First-principles data

The (11-22) surface of Hf in P6/mmm was studied in r2SCAN, where its surface formation energy equals 2.00 J m-2.
Within r²SCAN+rVV10, the (10$\bar{1}$1) face of hexagonal Sc$_{3}$N$_{2}$S in P6$_{3}$/mmc is found to have a surface formation energy of 1.85 J m-2.
Within r2SCAN, the (001) face of orthorhombic Zr$_{3}$GaO in Cmcm is found to have a surface formation energy of 2.02 J m-2.
The (101) face of tetragonal ScMn$_{2}$Ga$_{5}$ in I4/mmm was studied in r2SCAN, where its surface formation energy equals 1.21 J m-2.
The (30$\bar{3}$1) face of WC-type MoC was studied in r2SCAN, where its surface formation energy equals 3.48 J m-2.
The (10$\bar{1}$0) face of hexagonal NaBa$_{3}$O in P6$_{3}$/mmc was studied in r2SCAN, where its surface formation energy equals 0.25 J m-2.
Within r2SCAN, the (130) face of orthorhombic V$_{3}$CAs in Cmcm is found to have a surface formation energy of 1.35 J m-2.
The (103) face of tetragonal Cu$_{2}$TeS in P$\bar{4}$m2 was studied in r2SCAN, where its surface formation energy equals 0.40 J m-2.
The (01$\bar{1}$) face of triclinic Cu$_{2}$ZnSiTeSe$_{3}$ in P1 was studied in r²SCAN+rVV10, where its surface formation energy equals 0.54 J m-2.
Within r2SCAN, the (010) face of orthorhombic TiTa$_{4}$B$_{6}$ in Cmmm is found to have a surface formation energy of 3.38 J m-2.
Within r²SCAN+rVV10, the (001) face of monoclinic Ag$_{2}$CdSnSe$_{3}$S in Cm is found to have a surface formation energy of 0.34 J m-2.
The (10-12) surface of Ti2Sn in P63/mmc was studied in r²SCAN+rVV10, where its surface formation energy equals 1.67 J m-2.
The (20-1) surface of GePN3 in P21 was studied in r2SCAN, where its surface formation energy equals 1.52 J m-2.
The (01$\bar{1}$2) face of rhombohedral Ta$_{6}$C$_{3}$N in R3 was studied in r2SCAN, where its surface formation energy equals 2.61 J m-2.
The (110) face of cubic TlPaO$_{3}$ in Pm$\bar{3}$m was studied in r2SCAN, where its surface formation energy equals 0.95 J m-2.
Within r²SCAN+U, the (100) face of fingerite (Cu$_{11}$V$_{6}$O$_{26}$) is found to have a surface formation energy of 0.65 J m-2.